Simulation summary

With r2SCAN+D3(BJ)-ATM, we obtain for a CsLaTe2(11-20) slab in R-3m (d_slab = 11.7 Å) an electron affinity of 2.51 eV.
Calculations on the point defect Ag_Ir (site 2 of 3) in V3Ir5 in Amm2 (1 in every 20 substituted) with N12 yield a density of states within about 0.4 eV of the Fermi level of 0.889 states/eV per atom.
Calculations on MgZrRh in P4/nmm with r2SCAN yield a density of states within about 0.2 eV of the Fermi level of 0.509 states/eV per atom.
With r2SCAN, we obtain for Nb substituting for Ti in Ti2Ir6B in Fm-3m (1 in 8) a density of states within about 0.4 eV of the Fermi level of 0.394 states/eV per atom.
Calculations on TaMn2Ga in P4/mmm with PBEsol+DMFT yield a largest lasting moment of a d shell in the paramagnet of 1.219 μB and a largest instantaneous moment of a d shell of 2.252 μB.
With r2SCAN+SOC, we obtain for Mg2HfGa5 in P-1 (remark: doubtful) a density of states within about 0.4 eV of the Fermi level of 0.333 states/eV per atom.
With HSE06, we obtain for CaCu4Al8 in C2/m a density of states within about 0.4 eV of the Fermi level of 0.200 states/eV per atom.
Calculations on Ru2Rh in P-3m1 with r2SCAN yield a volume of 13.6 Å³/atom.